DFT results

Within DFT-r2SCAN, S on N's site in β-Si3N4 (P63/m) (charge +1, on the N site with 3 Si at 1.73 Å, atom: N with 3 Si at 1.69 to 1.74 Å, 2.9 Å from the defect) is found to have a ground-state q_Bader(N) of -2.31 e and a change in N Bader charge relative to the perfect crystal of 0.00 e. Within DFT-r2SCAN, a nitrogen-on-aluminum antisite in 2H-AlN (charge 0) is found to have a Bader atomic charge at a single N site (distance to defect centre: 0.0 Å) of -0.21 e, a Bader atomic charge at a single N site (distance to defect centre: 1.5 Å) of -1.55 e, a mean Bader charge per atom for 2 N atoms lying 1.6 Å from the defect center of -1.57 e, a Bader atomic charge at a single Al site (distance to defect centre: 2.3 Å) of 2.40 e, a Bader atomic charge at a single Al site (distance to defect centre: 2.4 Å) of 2.40 e and a mean Bader charge per atom for 2 Al atoms lying 2.7 Å from the defect center of 2.39 e.